rVV10 run on AgNCO in Cmcm, No. 63, v_N (q = 0) defect, supercell of 32 atoms (remark: doubtful: the cell isn't fully relaxed) finished: net μ_spin per cell = 0.811 μ_B, largest local magnetic moment (spin contribution) = 0.098 μ_B